First-principles data

* dimolybdenum nitride in I4₁/amd: DFT-r2SCAN net magnetic moment 0.00 μB per atom
* FeB-type titanium monosilicide in Pnma: DFT-r2SCAN net magnetic moment 0.00 μB per atom
* titanium gallium germanide Ti₂GaGe₃ in C222: DFT-r2SCAN net magnetic moment 0.00 μB per atom
* copper mercury telluride CuHg₂Te₃ in Imm2: r²SCAN+rVV10 net magnetic moment 0.00 μB per atom
* CaMg5Zn2 in Immm: DFT-r2SCAN net magnetic moment 0.00 μB per atom
* MgZn4Se5 in P3m1: DFT-r2SCAN net magnetic moment 0.00 μB per atom
* CuGePSe in Pca2₁: DFT-r2SCAN net magnetic moment 0.00 μB per atom
* lanthanum copper germanide La₃CuGe₃ in Imm2: DFT-r2SCAN net magnetic moment 0.00 μB per atom
* chalcopyrite BeSiAs₂: r²SCAN+rVV10 net magnetic moment 0.00 μB per atom
* scandium hafnium nitride Sc₃Hf₅N₈ in R3̄m: DFT-r2SCAN net magnetic moment 0.00 μB per atom
* AgAlTe2 in I-42d: HSEsol net magnetic moment 0.00 μB per atom
* iron gallium silicide Fe₁₂GaSi₃ in R3̄m: DFT-r2SCAN net magnetic moment 1.71 μB per atom
* yttrium zirconium nitride Y₃Zr₂N₄ in P3̄m1: r²SCAN+rVV10 net magnetic moment 0.00 μB per atom
* yttrium cobalt silicide YCoSi₂ in Cmcm: DFT-r2SCAN net magnetic moment 0.00 μB per atom
* Cu23Ag17 in P1: DFT-r2SCAN net magnetic moment 0.00 μB per atom
* La-Pt-Al compound LaPt₂Al₅ in Immm: DFT-r2SCAN net magnetic moment 0.00 μB per atom
* TiCuGeAs in P4/nmm: DFT-r2SCAN net magnetic moment 0.00 μB per atom
* InGa₄As₄P in R3m: r²SCAN+rVV10 net magnetic moment 0.00 μB per atom
* β-quartz germania: DFT-r2SCAN net magnetic moment 0.00 μB per atom
* Mg3Co2Ga7 in C2/c: DFT-r2SCAN net magnetic moment 0.00 μB per atom
* lanthanum bismuth oxide La₃BiO₆ in R3̄: DFT-r2SCAN net magnetic moment 0.00 μB per atom
* Mn2Fe3Al3 in Immm: DFT-r2SCAN net magnetic moment 0.00 μB per atom
* hafnium zirconium carbide HfZrC in Imma: DFT-r2SCAN net magnetic moment 0.00 μB per atom
* Cd₂Ge₂As₃P in C2: r²SCAN+rVV10 net magnetic moment 0.00 μB per atom